α-quartz SiO$_{2}$, H$_{\mathrm{i}}$-Ga$_{\mathrm{Si}}$ complex, ground-state configuration in each charge state | hybrid DFT (HSE06) (remark: the supercell may bias an open shell's anisotropy; not checked against measurements) | min eig(P$_{ij}$), elastic dipole tensor, q = +1, E$_{F}$ − E$_{VBM}$ = 0 (positive for expansion) -2.4 eV | P$_{2}$ (principal elastic dipole components ordered P$_{1}$ ≤ P$_{2}$ ≤ P$_{3}$, positive = expansive), q = +1, E$_{F}$ = E$_{VBM}$ 3.0 eV | highest elastic dipole principal value for the defect with charge +1, Fermi level at the top of the valence band (expansion positive) 4.5 eV
free-standing (111) slab of polar orthorhombic (Pca21) ZrO$_{2}$ with 6 cation layers, P ∥ c, 1 × (OH⁻ at +P, H⁺ at −P), 2 La_Zr + 1 V_O per 46 Å² cell, dopants in the +P surface cation layer | LDA on r2SCAN+rVV10 geometries (remark: the same calculation in r2SCAN+rVV10 missed its lab check; the doped film is only metastable with the dopants in the middle) | seg. energy w.r.t. mid-film (negative means favorable) -1.421 eV per La
clean Co(0001) surface, surface Co atom (bonded to 9 Co, and to N of the adsorbate; 0.2 Å above the adsorbate-free surface's top heavy atom) beside intact adsorbed N2, at a coverage of 1.19/nm² | RPBE ΔSCF on r2SCAN+rVV10 geometries (remark: its calibration, in a metal, may not carry over; about the mean of a spin-split line) | E$_{B}$(Co 2p3/2) (E$_{F}$ = 0, calibrated to one experimental line) 778.33 eV
cleavage of CH$_{3}$C(CH$_{2}$)CH$_{2}$* into CH$_{3}$C(CH)CH$_{2}$* and H* on the Al/Cu-terminated (101) surface of θ-phase CuAl$_{2}$ | RPBE//rev-vdW-DF2 (remark: the surface itself rearranges) | activation energy from the adsorbed reactant 1.26 eV
zircon (ZrSiO$_{4}$), Fe$_{\mathrm{Si}}$ | DFT (r2SCAN) | shortest Fe–O bond length, q = -1 1.82 angstrom | Δr(Fe) from the lattice site, q = -1 0.00 angstrom | shortest Fe–O bond length, q = -2 1.87 angstrom | Δr(Fe) from the lattice site, q = -2 0.00 angstrom
amorphous 10:1:1 indium-gallium-zinc oxide, In atom (bonded to 6 O at 2.10 to 2.33 Å), melt-quench model no. 6, without defects | r2SCAN with semicore states (remark: such values missed their lab check, which had only other elements; a learned potential made the glass) | ¹¹⁵In nuclear quadrupole coupling constant (C_Q) -251 MHz
Pt (space group Fm-3m), self-supporting film (orientation (111), thickness 1.13 nm), thickness: 5 atomic layers, top-side adsorbate: ordered H at 7.5 atoms/nm², temperature: 300 K, transport direction: [10-1] | RPBE on rescaled PBEsol geometries (remark: not checked against measurements) | width-normalized ballistic conductance 23.6 G₀/nm | area-specific ballistic conductance G$_{bal}$/A 1.59 ×10¹⁵ S/m² | ratio of ballistic conductance per cross-sectional area to that of the bulk 0.789 | conductivity relative to bulk at the same constant relaxation time 0.510 | ballistic conductance relative to the clean film along the same crystal direction 0.858
wurtzite AlN, Si$_{\mathrm{Al}}$-O$_{\mathrm{N}}$ complex, charge -1, spin 1/2, about Cs symmetry, nucleus: Al with 4 N at 1.88 to 1.90 Å, 3.26 Å from the atom with the most spin, mean of 2 alike | r2SCAN on HSE06 geometries (remark: the isotropic part lacks core polarization) | isotropic component of the aluminum-27 hyperfine interaction 25.0 MHz | axial part b of the aluminum-27 hyperfine interaction (A∥ = A$_{iso}$ + 2b) 1.79 MHz
amorphous 1:1:2 indium-gallium-zinc oxide, O atom (bonded to 1 In and 3 Zn; 3.28 Å from the defect) at interstitial H (charge +1; as a hydroxyl; nearest metals Zn at 2.3 Å, Zn at 2.4 Å, Ga at 2.8 Å, Zn at 3.1 Å and Ga at 3.2 Å) | LAK on r2SCAN geometries (remark: such values missed their lab check; a learned potential made the glass) | C_Q (e²qQ/h) of ¹⁷O -2.24 MHz
bare Al(111) surface, ordered monolayer of the thiol C8H18S (R-SH → RS* + ½ H2, R = octyl) | r2SCAN+rVV10 on rev-vdW-DF2 geometries (remark: not checked against measurements; a thicker slab binds a little more weakly; a small difference, which magnifies errors) | energy change per molecule added on taking the packing density from 3.63 to 4.15 per nm² (negative if energy is released) -1.0 eV | energy change per molecule added on taking the packing density from 4.15 to 4.84 per nm² (negative if energy is released) -1.4 eV
amorphous Ga-Zn-O with Ga:Zn = 2:1, O atom (bonded to 2 Ga and 1 Zn; 3.53 Å from the defect) at an O vacancy holding one H (charge +1; as H on metal; the missing O was bonded to 2 Ga and 1 Zn; nearest metals Ga at 2.1 Å, Zn at 2.4 Å, Ga at 2.5 Å, Ga at 2.6 Å and Zn at 3.2 Å) | DFT (r2SCAN) (remark: not checked against measurements; a learned potential made the glass; without the cell's charged background, about 0.2 eV higher per unit of positive charge; with the core hole its sign may differ) | initial-state ΔBE(O 1s) vs. the O mean in the defect-free film 0.68 eV | initial-state ΔBE(O 1s) vs. the same atom without the defect 0.25 eV
WOF$_{3}$ on Si-terminated tetragonal WSi$_{2}$(112) in the presence of preadsorbed oxygen (12.9 × 10¹⁴ atoms/cm²), surface cell area 1.24 nm² | optB88-vdW//rev-vdW-DF2 (remark: the same calculation in rev-vdW-DF2 missed its lab check on clean surfaces; the surface itself rearranges; the layer rearranges into a higher form than its reference, and a lower one may exist; an adsorbed state may be short-lived; may include a further rebuilding of the surface) | change in adsorption energy relative to the clean surface (positive = weaker binding) 1.60 eV
β-Si$_{3}$N$_{4}$, Va$_{\mathrm{N}}$-Hf$_{\mathrm{Si}}$ complex, N site, CN = 3 (Si), d$_{avg}$ = 1.73 Å, M = 1 μB (q = 0), 0 μB (q = -1) | HISS (remark: such barriers missed their lab check, and real ones can be far lower) | E$_{b}$,n (classical, CC diagram, q = 0 before capture) 1.87 eV | Marcus barrier height for electron trapping at the defect with charge 0 1.72 eV | ΔE$_{b}$ for hole capture, q = -1 (classical, from potential energy curves along the configuration coordinate) 2.49 eV | Marcus hole-capture barrier, q = -1 2.07 eV
wz-AlN:Mg,Ti with 8.33% Mg and 8.33% Ti as percentages of all cation sites, (0001)-oriented film at -2% epitaxial strain, biaxial, one Al$_{40}$Mg$_{4}$Ti$_{4}$N$_{48}$ special quasirandom structure, uniform switching through the hexagonal layered (h-BN-type) phase | DFT (r2SCAN) (remark: not checked against measurements) | ferroelectric switching barrier 481.3 meV per formula unit | energy of the switched state referenced to the as-built state, dopants staying on the same sites 5.8 meV per formula unit | P$_{sp}$ (half the switching charge along c) 139.1 μC/cm²
antipolar orthorhombic (Pbca) HfO$_{2}$ doped with 12.5 cat.% Sc, charge-compensated by oxygen vacancies on 3.12% of the O sites, on a (111) polar-phase template at 0% epitaxial strain, in its own energetically favored orientation, one Hf$_{28}$Sc$_{4}$O$_{62}$ quasirandom configuration | r2SCAN+rVV10 (remark: not checked against measurements) | short lattice constant of the pseudocubic cell 5.024 angstrom | length of the middle pseudocubic axis 5.054 angstrom | largest of the three pseudocubic cell lengths 5.205 angstrom
amorphous Ga2O3, Ga atom (bonded to 4 O; 3.93 Å from the defect) at an O vacancy with one H 2.6 Å away (charge -1; as H on metal; the missing O was bonded to 4 Ga; the metals nearest to the vacant site are Ga at 1.5 Å, Ga at 1.8 Å, Ga at 2.3 Å, Ga at 2.3 Å and Ga at 3.3 Å) | HSE06 on r2SCAN geometries (remark: such values missed their lab check; a learned potential made the glass; metals trap two of the electrons; the sign means little, as η is near 1) | ⁷¹Ga QCC (C_Q) -18.1 MHz
As dangling bond (backed by one Al, one Ga and one In) near the interface of Al$_{2}$O$_{3}$ on As-terminated In$_{0.5}$Ga$_{0.5}$As(001), 1.1 Å into the In0.5Ga0.5As from interface 1, the upper As-terminated (001) face of In0.5Ga0.5As against Al2O3, total charge 0, reaction: among the atoms of As-H + HF, a step that breaks As-H, Al-O and F-H and forms As-As, O-Al, O-Al, Al-O, Al-O and H-H | hybrid DFT (HSE06) (remark: one path at one site in one model; a more direct path may be much lower; an end point may not be fully relaxed; may include a change elsewhere in the stack; not checked against measurements) | energy barrier from the initial state to the transition state 0.11 eV | barrier height for the reverse reaction 1.52 eV
monoclinic HfO$_{2}$, W$_{\mathrm{i}}$, spin state with total moment 1 μB for defect charge -1 and 0 μB for defect charge -2 | DD-r2SCAN (remark: such values missed their lab check) | vertical defect-to-conduction-band transition energy, initial charge -2 1.71 eV
amorphous In-Ga oxide (In:Ga = 2:1), In atom (bonded to 5 O; 2.29 Å from the defect) at an O vacancy (charge +2; the missing O was bonded to 4 In; nearest metals In at 2.2 Å, In at 2.3 Å, In at 2.3 Å, In at 2.5 Å and In at 3.6 Å) | DFT (r2SCAN) (remark: not checked against measurements; a learned potential made the glass; without the cell's charged background, about 0.2 eV higher per unit of positive charge; with the core hole its sign may differ) | initial-state ΔBE(In 1s) vs. the In mean in the defect-free film 0.44 eV | initial-state ΔBE(In 1s) vs. the same atom without the defect 0.39 eV
Si₂Ge≡Si• defect at the SiO$_{2}$/Si$_{0.5}$Ge$_{0.5}$(001) interface, Si$_{0.5}$Ge$_{0.5}$ pseudomorphic to Si, 0.8 Å into the Si0.5Ge0.5 from interface 2, total charge 0, reaction: Si-H + HF → Si-F + H2 | DFT (r2SCAN) (remark: one path at one site in one model; the reactants have a lower arrangement; only H's modes are counted; not checked against measurements) | zero-point energy correction to the forward activation energy, with hydrogen -0.120 eV | ZPE correction to the forward barrier (D) -0.085 eV | zero-point contribution to the barrier of the back reaction with hydrogen -0.028 eV | zero-point energy correction to the reverse barrier for deuterium -0.020 eV | ΔZPE of reaction for H -0.091 eV | difference in zero-point energy between products and reactants, with deuterium -0.065 eV
the aqueous equilibrium [Ce(H2O)8]³⁺ + C7H5O2⁻ ⇌ [Ce(C7H5O2)(H2O)7]²⁺ + H2O, ligand, in any protonation state: benzoate | ωB97M-V/SMD//B3LYP-D4 with 12 explicit outer waters (remark: this method missed its lab check; the method's mean absolute error on like measurements is 2.5 log units) | base-10 logarithm of the binding constant K at 25 °C 5.8 | standard Gibbs free energy of reaction at 25 °C -33.0 kJ mol⁻¹
MoOCl$_{4}$ adsorbed at 6.5 CH$_{3}$ nm⁻² precoverage on the Si-terminated tetragonal MoSi$_{2}$(112) surface, surface cell area 1.24 nm² | r2SCAN+rVV10//rev-vdW-DF2 (remark: the same calculation in rev-vdW-DF2 missed its lab check on clean surfaces; the surface itself rearranges; the layer rearranges into a higher form than its reference, and a lower one may exist; an adsorbed state may be short-lived; it may split as it lands; the layer has a lower arrangement that the search missed; may include a further rebuilding of the surface) | change in adsorption energy relative to the clean surface (positive = weaker binding) 1.47 eV
the reaction SiBr3N(CH3)2* → SiBr2N(CH3)2* + Br* on Sc/Si-terminated ScSi(010) (axes c < a < b) | harmonic transition-state theory on RPBE//rev-vdW-DF2 (remark: it probably has a faster way to split; no saddle, as the path falls straight to the products; a reactant or product has no intact minimum; further bonds break past the saddle) | lg(k$_{rev}$/s⁻¹) at 300 °C, site-normalised, unit coverages -8.1
Hf(NMe2)4 adsorbed on bare tetragonal SrTiO3(001), TiO2-ended, coverage 0.83 per nm², intact | r2SCAN+rVV10 (remark: partly dissociated, with a bond stretched by over 18%; the real surface's reconstruction is left out; at best metastable, as a reacted form is lower in r2SCAN+rVV10; a bond of the surface opens) | q$_{ads}$ (Bader, net) 0.31 e | vacuum energy level shift on adsorption -0.25 eV
monoclinic ZrO$_{2}$, O$_{\mathrm{i}}$-Cl$_{\mathrm{O}}$ complex, charge -2, spin 1/2, on the O site with 3 Zr at a mean 2.09 Å, about C1 symmetry, nucleus: O with 4 Zr at 2.12 to 2.28 Å, 2.12 Å from the atom with the most spin | r2SCAN on HSE06 geometries (remark: in a test radical the isotropic part was over 25% off the all-electron value) | ¹⁷O hyperfine coupling (A$_{xx}$ + A$_{yy}$ + A$_{zz}$)/3 -2.96 MHz | anisotropic part b of the ¹⁷O hyperfine interaction (A∥ = a$_{iso}$ + 2b) -5.85 MHz
homogeneous gas reaction in which Pt(CH$_{3}$)$_{2}$(CO)$_{2}$ oxidatively adds GeH$_{4}$ to afford PtH(GeH$_{3}$)(CH$_{3}$)$_{2}$(CO)$_{2}$ | r2SCAN-D4//ωB97X-D3(BJ) (remark: the same calculation in ωB97M-V missed its lab check on transition metals' reaction enthalpies) | enthalpy of reaction at 298 K 25.9 kJ mol⁻¹
molybdenite (MoS$_{2}$) (space group P6$_{3}$/mmc), W$_{\mathrm{Mo}}$-N$_{\mathrm{S}}$ complex, 2H polytype, at the measured lattice, charge -1, Cs symmetry, local vibrational mode: the 3rd highest of 4 | RPBE | ω$_{harm}$ 532 cm-1
V_O defect in the interface region of GeO$_{2}$ on Ge(111), interface 1, depth 4.7 Å into a-GeO$_{2}$, 2 germanium neighbors | hybrid DFT (HSE06) (remark: one site in one model; shallow levels aren't counted) | charge state stable for all Fermi levels in the Ge band gap 0.00 e
Al(CH$_{3}$)$_{2}$ on Al/Ni-terminated NiAl(110) in the presence of preadsorbed nickel (22.4 × 10¹⁴ atoms/cm²), surface cell area 0.94 nm² | RPBE//rev-vdW-DF2 (remark: the same calculation in rev-vdW-DF2 missed its lab check on clean surfaces; an adsorbed state may be short-lived) | reaction energy of formation from solid aluminum, gaseous CH$_{4}$ and gaseous H$_{2}$ 0.16 eV | change in adsorption energy relative to the clean surface (positive = weaker binding) -0.66 eV
initially unpassivated silicon (111), 2×2 adatom model with rest atoms, after adsorbing 11.7 bromine atoms per nm², removal of one surface atom as SiBr3(g), 1.53 nm² surface cell | r2SCAN+rVV10 (remark: not checked against measurements; a rebuilt layer, which a real surface needn't reach; an upper bound; this coverage is unstable against its neighbours, or a lower structure was missed) | ΔE$_{rem}$ (minimum over sites found, any ligands supplied by the surface) 1.18 eV
bare GaAs(110) surface, C atom (bonded to O and 2 C) of intact adsorbed hexafluoroacetylacetone (enol), at a coverage of 0.74/nm² | r2SCAN ΔSCF on r2SCAN+rVV10 geometries (remark: its lab check passed, but had no case like this; less sure, as electrons probably drifted into a level that the hole pulls down) | C 1s core-level binding energy (CLBE, from the surface's pre-adsorption vacuum level, aligned to one measured peak) 291.26 eV
a (110) superlattice of perovskite CaTiO3 and CaHfO3, 1 and 1 cation planes in turn, stress-free, space group P21/c, pseudocubic axes a ≤ b, single domain at 0 K and fixed strain | r2SCAN+rVV10 with PBEsol's Born charges and ε∞ (remark: this method missed its lab check; r2SCAN+rVV10 overestimates undoped CaTiO3's permittivity) | mean static relative permittivity 31.4 | static permittivity ε$_{⊥}$ perpendicular to the layers 33.3 | static κ along the a axis 33.6 | static κ along the b axis 34.9 | static permittivity ε$_{c}$ 25.7